Computed values

When the (11-20) surface of rhombohedral KZn4P3 (#166) (4.0 Å film) is calculated with r²SCAN+rVV10, the ionization energy is 4.41 eV.
When the (001) surface of GdVO3 (Pnma) (10.5 Å film) is calculated with HSE (remark: not the ground state), the ionization energy is 4.25 eV.